EAM (force field) run on Fe4MgTi (F-43m), +0.5% uniaxial strain along [111] finished: energy relative to the unstrained cell = 0.227 meV/atom, uniaxial stress, positive in tension = 1.029 GPa
MACE-MPA-0 (machine-learned potential) run on AgAuBa (C2/m), -2.25% uniaxial strain along [100] finished: energy relative to the unstrained cell = 1.988 meV/atom, uniaxial stress, positive in tension = -0.949 GPa